DFT results

compound; symmetry; functional; atomic volume [Å^3/atom]
ZrSnSiGeO8; I-4m2, #119; LDA; 11
In2Te2S3; C2/m; HSE06+D3; 29
Ca2TeCl2; P-3m1, #164; vdW-DF3-opt2; 27
KLiCu2Cl4; I222, #23; LDA; 21
Sc4Cu4Al4InSn3; Immm; HSE06; 18
NiSi2P3; Imm2, #44; PBEsol; 17
MgHgZn2Te2Se2; P1, #1; LDA; 27
Ti5CuNi2; I4/mmm; HSE06; 14
BaMg; Pmma, #51; PBEsol; 39
InGa3Al6As6Sb4; C2, #5; HSE06; 26
Ir16NiPt; C2/m; HSE06; 14
BaAl2Ga2O7; P63/m, #176; r2SCAN-L; 12
SrPbSe2; P4/mmm, #123; PBEsol; 29
Ag2Sc2CdInAl2; Cmmm; r2SCAN; 19
TiPtSeSTe2; P1; r2SCAN+rVV10; 24
Zr6IrSb2; P-62m, #189; PET-OMat-S (machine-learned potential); 22
InSnBr3; R-3, #148; MACE-MPA-0 (machine-learned potential); 41
Cu8GaSiGe; Imm2, #44; HSE06; 13
ZnCdSe2; Pmn21, #31; r2SCAN; 26
Cu2CdSiTe4; Aem2; PET-MAD-S 1.6 (machine-learned potential); 28
Pd2AuBi; Fm-3m, #225; r2SCAN; 18
BaYTeSeH; Pmmm, #47; HSE06; 29
Ni3CuAl2; P4/mmm, #123; PBEsol; 11
Sc4Te5Se; C2, #5; r2SCAN; 30